{"compound": "CrGeVO6", "space_group": "P42nm", "method": "r2SCAN+U shifted to the HSE06 gap", "zero-frequency electronic refractive index": 2.61, "ion-clamped dielectric constant": 6.81, "index of refraction at 589 nm": 3.27, "long-wavelength birefringence": 0.116, "birefringence Δn at 589 nm": 0.292, "direct absorption onset at α = 1 μm⁻¹ [eV]": 2.07}